| formula | functional | result |
|---|---|---|
| Pm-3m TmTl(100) on Pnnm InS(100), fit 2 | r2SCAN+rVV10 | shortest distance across 2.56 Å; interface dipole -2.44 eV |
| Fm-3m Pt(110) on F-43m AlP(110) | r2SCAN+rVV10 | shortest distance across 2.20 Å; interface dipole 0.628 eV |
| Ag(100)/YSF(101̄0) stack | r2SCAN+rVV10 | shortest distance across 2.50 Å; interface dipole 0.349 eV |
| TaN(101̄0) [P6̄m2]/InP(110) stack | r2SCAN+rVV10 | shortest distance across 2.39 Å; interface dipole 0.386 eV |
| Ag(100)/hexagonal CuAlO₂(101̄0) stack | r2SCAN+rVV10 | shortest distance across 2.48 Å; interface dipole 0.476 eV |
| Au(111)/SrN₂O₆(111) stack | r2SCAN+rVV10 | shortest distance across 2.60 Å; interface dipole 0.308 eV |
| NiSi(001)/CuGaTe₂(110) stack | r2SCAN+rVV10 | shortest distance across 2.34 Å; interface dipole 0.0784 eV |
| Im-3m Ta(110) on F-43m CuBr(110) | r2SCAN+rVV10 | shortest distance across 2.60 Å; interface dipole 0.0823 eV |
| YbHg(110)/cubic ZnS(110) stack | r2SCAN+rVV10 | shortest distance across 2.78 Å; interface dipole -1.39 eV |
| ZrB₁₂(100)/Sb₂Te₃(0001) stack | r2SCAN+rVV10 | shortest distance across 2.31 Å; interface dipole -0.358 eV |
| Mo(110)/SrO(100) stack, lattice match 2 | r2SCAN+rVV10 | shortest distance across 2.00 Å; interface dipole 3.39 eV |
| Ta₃B₂(100)/Rb₂Te(110) stack | r2SCAN+rVV10 | shortest distance across 2.82 Å; interface dipole 2.01 eV |
| Ru₄Si₃(001)/Sr₂B₂O₅(001) stack | r2SCAN+rVV10 | shortest distance across 1.95 Å; interface dipole 2.73 eV |
| Ag(100)/TlInTe₂(100) stack | r2SCAN+rVV10 | shortest distance across 2.79 Å; interface dipole -0.369 eV |
| V₃Sn(111)/Cs₂ZrCl₆(111) stack | r2SCAN+rVV10 | shortest distance across 2.38 Å; interface dipole 0.560 eV |
| Mn₂Au(110)/SiS₂(010) stack | r2SCAN+rVV10 | shortest distance across 2.42 Å; interface dipole 0.540 eV |
| LiPd(101̄0)/CsGeI₃(112̄0) stack | r2SCAN+rVV10 | shortest distance across 2.35 Å; interface dipole -0.0807 eV |
| Ta₂Se₃(101̄)/NaInSe₂(112̄0) stack | r2SCAN+rVV10 | shortest distance across 2.85 Å; interface dipole 0.215 eV |
| tetragonal PbTiO₃(100)/Si(111) stack, lattice match 3 | r2SCAN+rVV10 | shortest distance across 1.68 Å |
| Pt(110)/RuIn₃(101) stack | r2SCAN+rVV10 | shortest distance across 2.57 Å; interface dipole 1.36 eV |
| LaRh₂(110)/SrTa₂O₆(100) stack | r2SCAN+rVV10 | shortest distance across 2.19 Å; interface dipole 0.240 eV |
| Pm-3m ScAl3(110) on F-43m BN(110) | r2SCAN+rVV10 | shortest distance across 2.04 Å; interface dipole -0.980 eV |
| Ni₂Si(101)/rhombohedral MoS₂(0001) stack | r2SCAN+rVV10 | shortest distance across 2.13 Å; interface dipole 0.0571 eV |
| W₅Si₃(100)/SiO₂(001) [I4̄2d] stack | r2SCAN+rVV10 | shortest distance across 2.16 Å; interface dipole 0.145 eV |